With DFT (r2SCAN), we obtain for a (100)-oriented surface of AgInSn₃ (space group C2/m) (9.2 Å thick) a surface formation energy of 0.38 J/m².
With DFT (LDA), we obtain for a (101)-oriented surface of NiCuIn₄ (space group P4/mmm) (3.6 Å thick) a density of electronic states g(E) within roughly 0.2 eV on either side of the Fermi level of 0.589 states/eV per atom.
Calculations on SmTlS₂ (space group R3̄m) with DFT (PBEsol) yield a lattice parameter a of 4.084 Å and a c-axis lattice parameter of 21.56 Å. Measurements on it find a = 4.13, c = 22.25 Å (alpha-NaFeO2 type).
Calculations on the (110) surface of WCr3 (space group Fm-3m) (6.2 Å film) with DFT (r2SCAN) (remark: doubtful) yield a surface formation energy of 2.63 J/m².
With GFN1-xTB (tight binding), we obtain for Ti3S5Te (space group P3m1) a density of electronic states g(E) within roughly 0.4 eV on either side of the Fermi level of 1.674 states/eV per atom.
With DFT (PBEsol), we obtain for a (112̄0)-oriented surface of ordered Mg₀.₂Cd₀.₈S (space group R3m) (8.2 Å thick) an EA of 4.20 eV.
With DFT (r2SCAN), we obtain for neutral Pt_Al in PtAl₄Si (space group P4/mmm) (calculated in a cell of 24 atoms) a density of electronic states g(E) within roughly 0.4 eV on either side of the Fermi level of 0.289 states/eV per atom.
With SevenNet-0 (machine-learned potential), we obtain for a neutral Pt vacancy in Fe3PtPdNi7 (space group Pmm2) (48-atom cell, from the pure elements) an energy of formation of 1.58 eV.
Calculations on the (11-20) surface of LaZnSi (space group P-6m2) (10.4 Å film) with AM05 (remark: doubtful: it includes the strain energy of another functional's geometry) yield a surface formation energy of 1.48 J/m².
Calculations on a (010)-oriented surface of Ca₃Zn₂Si₄ (space group C2/m) (4.1 Å thick) with r2SCAN+rVV10 yield a calculated electronic band gap of 0.00 eV.
With DFT (PBEsol), we obtain for Li_Ni (6-fold site) in Ni₂Mo₃O₈ (space group P6₃mc) (substitution level 1/4) (remark: doubtful: the cells may differ in a second way, such as a distortion that only some of them made, so their differences needn't come from the stated change) a maximum local spin moment of 1.508 μB.
Calculations on a (110)-oriented surface of C54 titanium digermanide (space group Fddd) (4.3 Å thick) with DFT (r2SCAN) yield an average nearest-neighbor distance ⟨dNN⟩ of 2.556 Å, an extent of the slab's atomic coordinates along the surface normal of 3.247 Å and a shortest nearest-neighbor distance of 2.516 Å.
With hybrid DFT (HSE06), we obtain for neutral V_Au (next to 2 Au, 4 In and 2 Sb) in InAu₂Sb (space group Pm) (calculated in a cell of 32 atoms) a density of electronic states g(E) within roughly 0.4 eV on either side of the Fermi level of 0.344 states/eV per atom.
Calculations on Cd_Co in CoNb₃S₆ (space group P6₃22) (substitution level 1/4) with hybrid DFT (HSE06) yield a density of electronic states g(E) within roughly 0.4 eV on either side of the Fermi level of 0.158 states/eV per atom.
With PBEsol+U, we obtain for a (010)-oriented surface of ordered Mg₀.₅Zn₀.₅Te (space group Pna2₁) (17.7 Å thick) (remark: doubtful: it includes the strain energy of another functional's geometry) a surface formation energy of 0.31 J/m².
Calculations on a (101)-oriented surface of Ta₃WRu₂ (space group P4/mmm) (6.0 Å thick) with PET-MAD-S 1.6 (machine-learned potential) yield a surface formation energy of 3.28 J/m².
With r2SCAN+D3(BJ)+SOC, we obtain for the (001) surface of Sc5SnBi4 (space group I4/m) (8.9 Å film) (remark: doubtful: it includes the strain energy of another functional's geometry) a surface formation energy of 0.78 J/m².
With SOGGA, we obtain for MgYZn2In (space group F222) a density of electronic states g(E) within roughly 0.4 eV on either side of the Fermi level of 0.469 states/eV per atom.
Calculations on Zr₂CoPt (space group Pmc2₁) with HSE03 yield a calculated electronic band gap of 0.00 eV.
Calculations on HfNb₂TiO₈ (space group Imm2) with DFT (PBEsol) yield a formation energy of -2.92 eV/atom.
Calculations on In₂CdGeSe₄ (space group I4̄2m) with rMS-RPBEl (remark: doubtful: the gap is so narrow that the bands may be inverted) yield a directionally averaged hole effective mass (harmonic mean) of 0.532 m_0.
Calculations on neutral V_Mo (next to 12 Al) in Mo₂PtAl₉ (space group R3) (48-atom cell, chemical potentials of the pure elements) with r2SCAN+D3(BJ)-ATM yield an energy of formation of 3.66 eV.
With hybrid DFT (HSE06), we obtain for the (010) surface of PtBi2 (space group Pnnm) (10.2 Å film) a density of electronic states g(E) within roughly 0.2 eV on either side of the Fermi level of 0.377 states/eV per atom.
With MACE-MPA-0 (machine-learned potential), we obtain for a (100)-oriented surface of ZrInTe (space group I4/mmm) (4.0 Å thick) a surface formation energy of 0.64 J/m².